DFT results

According to HSE06 hybrid DFT, a Zn_Cu center in Ca3Cu2 (No. 127) (1 of 12 replaced) has an energy of substitution of -0.3 eV. At the GGA-PBEsol level, a neutral vanadium-on-S antisite defect (4-fold site) in V4PS8 (No. 216) (supercell size: 26 atoms) shows a mean outward NN displacement Δr around the defect of -0.017 Å and a largest displacement magnitude among host-lattice atoms of 0.293 Å. At the OFR2 level, a (100)-oriented Mg2Sn5 surface (No. 127) (15.6 Å thin film) (remark: doubtful: it includes the strain energy of another functional's geometry) shows an E_surf of 0.5 J/m^2. At the WC level, a (100)-oriented CaGa2Al2 surface (No. 129) (6.4 Å thin film) (remark: doubtful: it includes the strain energy of another functional's geometry) shows an E_surf of 0.9 J/m^2. According to r2SCAN meta-GGA, a neutral Ti_W center in WTiC2 (No. 25) (supercell size: 32 atoms) has a mean outward NN displacement Δr around the defect of 0.040 Å and a largest displacement magnitude among host-lattice atoms of 0.073 Å. According to r2SCAN meta-GGA, CaPbSn2Te3S (No. 12) has a crystal density of 5.922 g/cc, an average nearest-neighbour interatomic distance of 3.133 Å, a lattice parameter a of 15.47 Å, a lattice parameter b of 8.927 Å, a c of 8.943 Å and a conventional unit cell angle β of 125.3 deg. According to optPBE-vdW, a neutral V_C center in Si5CGe4 (No. 82) (40-atom host supercell, chemical potentials taken from the elemental phases) (remark: doubtful: it includes the strain energy of another functional's geometry) has an energy of formation of 2.1 eV. According to DFT-LDA, a Zn_In center (site 2 of 2) in Sc9In3N2 (No. 164) (1 of 6 replaced) (remark: doubtful: it includes the strain energy of another functional's geometry) has an energy of substitution of 0.9 eV.